First-principles data

Within r²SCAN, As$_3$Mg$_2$Sb (Cmc2$_1$) is found to have an electron effective mass of 0.39 m_0. Within r²SCAN, Al$_4$Rh$_2$Ru (R3m) (ε$_{biax}$ = +1% in the (0001) plane) (remark: doubtful: the average over energy may be far from the value at the Fermi level itself, and can even change the other way) is found to have a density of states N(E) averaged over approximately E$_F$ ± 0.2 eV of 0.645 states/eV per atom. Within EAM (force field), Ag$_3$Co$_2$Cu$_3$ (Amm2) is found to have a Hill-averaged shear modulus G$_H$ of 39.73 GPa, a VRH Young's modulus of 107.9 GPa, a VRH Poisson's ratio of 0.357, a longitudinal sound velocity v$_l$ (polycrystalline) of 4.364 km/s, a shear sound speed (polycrystalline) of 2.055 km/s and a Θ$_D$ (elastic) of 286.1 K. AgHgRbS$_2$ (I$\bar{4}$m2) was studied in PBEsol, where its lowest zone-center optical phonon frequency (negative if imaginary) equals 23.95 1/cm. C$_4$N$_5$Se$_3$ (P$\bar{1}$) (under an applied pressure of 4.5 GPa) was studied in r2SCAN+D3(BJ), where its density of states N(E) averaged over approximately E$_F$ ± 0.4 eV equals 0.149 states/eV per atom. Ag$_3$AsO$_3$ (R3c) (ε$_{biax}$ = +1.5% in the (0001) plane) was studied in PBEsol, where its theoretical band gap equals 1.92 eV. Within r²SCAN, HfMn$_3$Zn$_8$ (P3m1) is found to have a mean atomic volume of 14.8 Å³ per atom. Within PET-OMat-S (machine-learned potential), Nb3V3Fe2 (C2/m) (remark: without LO-TO splitting) is found to have a top zone-centre optical mode of 307 1/cm. TiCr5Tl2 (P-4m2) was studied in r²SCAN, where its D$_{calc}$ equals 10.12 g/cm³, its c-axis length equals 4.686 Å and its ⟨d⟩ from the Tl site to its 12 NNs equals 2.748 Å. NiWO4 (P2/c) (spins up-down-up-down) was studied in PBEsol, where its total magnetic moment per atom equals 0.00 Bohr magnetons per atom. AgRu$_7$ (Fm$\bar{3}$m) (lattice parameters set to AgAl$_7$ values) was studied in LDA, where its theoretical band gap equals 0.00 eV. Within HSE06, Cs$_2$F$_5$Fe (P4/mmm) is found to have a D$_{calc}$ of 3.861 g/cm³, an average nearest-neighbor distance of 2.233 Å, a lattice parameter along the a axis of 6.662 Å, a c-axis length of 4.037 Å and a ⟨d⟩ from the Cs site to its 10 NNs of 3.173 Å. Within HSE06, HNaSe (P2$_1$/m) is found to have a bulk modulus of 18 GPa. Sn5STe4 (Imm2) was studied in LDA (remark: doubtful: it includes the strain energy of another functional's geometry), where its ΔE$_f$ equals -0.33 eV per atom. Cl$_6$Fr$_2$Te (Fm$\bar{3}$m) (ε$_{biax}$ = +2.4% in the (110) plane) was studied in CAM-B3LYP, where its strong-absorption onset (α = 10 μm⁻¹) equals 6.356 eV, its reflectance R at λ = 589 nm equals 7.371 %, its refractive index at a wavelength of 589 nm equals 1.745, its imaginary refractive index (589 nm) equals 0.000, its refractive index at a wavelength of 193 nm equals 2.674 and its imaginary refractive index (193 nm) equals 0.263. O$_3$SiZn (Amm2) was studied in evGW@r2SCAN, where its theoretical smallest direct gap equals 6.668 eV.